Computed values

We ran r²SCAN on In4NPAs2 (11-20) [R3m, rhombohedral] (d_slab = 10.2 Å) and found that its electron affinity (EA) is 4.59 eV.
When a 2D sheet of ordered MoTe1.25Se0.75 is calculated with GGA-PBE (remark: doubtful), the electron affinity (EA) is 3.87 eV.
We ran GGA-PBEsol on ordered Mg0.2Hg0.8Te (1 0 0) [I-4m2, tetragonal] (d_slab = 4.6 Å) and found that its electron affinity (EA) is 3.82 eV.
We ran PBE+D3(BJ) on 3C-gallium(III) phosphide (1 1 0) (d_slab = 5.8 Å) and found that its electron affinity (EA) is 4.90 eV. In the lab, it shows an electron affinity of 3.45 eV (single crystal, (110) face, cleaved surface, approximate preliminary value, photoemission).
When GaVC2 (11-20) [P63mc, hexagonal] (d_slab = 6.6 Å) is calculated with PW91, the electron affinity (EA) is 4.10 eV.
When thenardite-type silver(I) sulfate (0 0 1) (d_slab = 9.2 Å) is calculated with GGA-PBE, the electron affinity (EA) is 4.92 eV.
We ran r2SCAN+rVV10 on ordered PbS0.5Se0.5 (1 1 0) [P4/mmm, tetragonal] (d_slab = 11.9 Å) and found that its electron affinity (EA) is 3.18 eV.
When digold trisulfide (0 1 0) [Fdd2, orthorhombic] (d_slab = 10.8 Å) is calculated with HSE06@PBE (remark: doubtful: the step to a band edge, which was taken from another method's bands, may not hold here), the electron affinity (EA) is 4.75 eV.
We ran GGA-PBE on 2H-LiNbS2 (11-20) (d_slab = 8.4 Å) and found that its electron affinity (EA) is 4.02 eV.
We ran PBE+D4 on the (11-20) surface of InGa2Al2Sb5 [R3m] (8.9 Å film) and found that its electron affinity (EA) is 3.94 eV.
When digold trioxide (0 1 0) [Fdd2, orthorhombic] (d_slab = 12.8 Å) is calculated with PBE+D3, the electron affinity (EA) is 6.21 eV.
We ran GGA-PBEsol on CsTlP2S6 (1 0 0) [Imm2, orthorhombic] (d_slab = 10.6 Å) and found that its electron affinity (EA) is 4.11 eV.